| formula | space group | functional | orientationally averaged effective hole mass (harmonic average) [m_e] |
|---|---|---|---|
| LiBiO2 | R-3m | DFT (r2SCAN) | 1.215 |